| Formula | Symmetry | System | Method | Remark | Result |
|---|---|---|---|---|---|
| strontium nickel germanide (Sr2NiGe) | R3m | Zn_Ge defect, on 1 of 7 sublattice sites | r²SCAN | - | density of states within about 0.4 eV of the Fermi level 0.796 states/eV per atom |
| zirconium iron aluminum silicide (Zr3FeAl3Si2) | P-62m | - | r²SCAN+rVV10+SOC | - | density of states within about 0.4 eV of the Fermi level 0.585 states/eV per atom |
| lanthanum nickel gallium boride (LaNi3GaB) | P-31m | neutral V_La defect (next to 6 B, 2 La and 12 Ni), 36-atom supercell | optB86b-vdW | - | density of states within about 0.4 eV of the Fermi level 0.491 states/eV per atom |
| indium gallium aluminum phosphide (In2GaAl4P7) | Cm | neutral V_In defect (site 1 of 2), 28 atoms per supercell, pure elements as reference | LDA | doubtful: it includes the strain energy of another functional's geometry | formation energy 4.46 eV |
| titanium molybdenum carbide (Ti2MoC3) | Pnma | Hf_Ti defect (site 1 of 2), on 1 of 16 sublattice sites | PET-OMAD-S (machine-learned potential) | - | substitution energy 0.24 eV |
| NiAs-type CuSn | - | Pt_Cu defect, on 1 of 16 sublattice sites | r²SCAN | - | density of states within about 0.4 eV of the Fermi level 0.299 states/eV per atom |
| hafnium zirconium carbide (Hf3ZrC4) | P4/mmm | (1 1 0) surface plane, 4.6-Å-thick slab | HSE06 | doubtful: it includes the strain energy of another functional's geometry | surface energy 1.88 J/m2 |
| BrHSZr | - | neutral S_Br defect in a sheet, 48-atom supercell | LDA | doubtful | work function 6.85 eV |
| strontium silver bismuth selenide (SrAgBiSe3) | P21/m | (0 1 0) surface plane, 8.4-Å-thick slab | HLE17 | - | electron affinity 4.63 eV |
| niobium tungsten silicide (NbW3Si8) | P4/mmm | neutral V_W defect (site 2 of 2), 48-atom supercell | MS-B86bl | - | density of states within about 0.4 eV of the Fermi level 0.226 states/eV per atom |
| Lu2Ni2In intermetallic | P4/mbm | (1 0 0) surface plane, 7.2-Å-thick slab | HSE06 | - | calculated band gap 0.00 eV |
| Fe2CoNi intermetallic | R3m | (11-20) surface plane, 4.9-Å-thick slab | LDA | - | magnetic moment 1.99 μB/atom |
| scandium sulfide (Sc2S3) | P-3m1 | atomically thin sheet, 2-layer | LDA | - | electron affinity 5.35 eV |
| MgPt2Al intermetallic | I4/mmm | Ag_Mg defect, on 1 of 8 sublattice sites | PBEsol | - | density of states within about 0.4 eV of the Fermi level 0.250 states/eV per atom |
| Fe3Ni8 intermetallic | C2/m | - | HSE06 | - | calculated band gap 0.00 eV |
| MnFeGe | P-62m | neutral Ge vacancy (next to 6 Fe and 3 Mn), 27-atom cell, from the pure elements | AM05 | doubtful: it includes the strain energy of another functional's geometry | formation energy 2.01 eV |
| MgAuIn | F-43m | - | MACE-MPA-0 (machine-learned potential) | - | longitudinal speed of sound in a polycrystal 3.091 km/s; transverse speed of sound in a polycrystal 1.493 km/s; elastic Debye temperature 174.7 K |
| V3Ir intermetallic | Fm-3m | neutral v_Ir defect, in the vanadium-rich limit, using a cell of 32 atoms | r²SCAN | - | formation energy 2.84 eV |
| Au2In2SnBi | R3m | (11-20) surface, 4.6 Å film | r²SCAN | - | mean distance to the nearest neighbour 2.797 Å; distance between the film's outermost nuclei 2.775 Å; shortest distance between two atoms 2.756 Å |
| Sc4PdZnGa2 intermetallic | R-3m | (11-20) surface plane, 11.7-Å-thick slab | r²SCAN | - | work function 3.84 eV |
| TiWPt2Al4 intermetallic | Pmm2 | neutral Pt_Al defect (site 4 of 4), 32 atoms per supercell, pure elements as reference | MACE-MPA-0 (machine-learned potential) | - | formation energy -0.10 eV |
| strontium lanthanum gold germanide (SrLaAuGe) | F-43m | - | r²SCAN | - | density of states within about 0.2 eV of the Fermi level 0.097 states/eV per atom |
| CGe2La2Ru2 | C2/m | P_C defect, on 1 of 4 sublattice sites | vdW-DF3-opt1 | - | density of states within about 0.4 eV of the Fermi level 0.534 states/eV per atom |
| lithium lanthanum niobium oxide (Li3LaNb4O12) | Im-3 | Bi_Nb defect, on 1 of 8 sublattice sites | PBEsol | - | density of states within about 0.4 eV of the Fermi level 0.113 states/eV per atom |
| MgGaAlSe2S2 | C2 | - | HSE06 | - | formation energy -1.10 eV/atom |
| magnesium mercury telluride (MgHgTe2) | P-4m2 | neutral V_Hg defect, 32 atoms per supercell, pure elements as reference | AM05 | doubtful: it includes the strain energy of another functional's geometry | formation energy 2.10 eV |
| HfTa5Mo6 intermetallic | Immm | - | rMS-RPBEl | - | density of states within about 0.4 eV of the Fermi level 0.912 states/eV per atom |
| BC3Ga4V8 | R3m | - | SevenNet-l3i5 (machine-learned potential) | - | elastic constant C44 49.19 GPa; highest zone-centre vibration of the computed cell 704.7 cm⁻¹; energy of mixing from V2GaC and V2GaB in the R3m structure -0.478 meV/atom; Poisson's ratio (Hill average) 0.354; longitudinal speed of sound in a polycrystal 5.969 km/s; transverse speed of sound in a polycrystal 2.838 km/s |
| sodium lithium beryllium phosphide (NaLiBe2P2) | P-3m1 | - | LDA | - | electron effective mass 0.39 m_e |
| KFeMo2O8 | P-3m1 | (10-10) surface, 9.8 Å film | HSE12 | - | ionization potential 6.74 eV |
| LaZrTe3 | C2/m | (110) surface, 7.8 Å film | LDA | - | density of states within about 0.2 eV of the Fermi level 0.583 states/eV per atom |
| Ba2Pt3Zn6 | P-62m | (10-10) surface, 13.5 Å film | r²SCAN | - | work function 2.76 eV |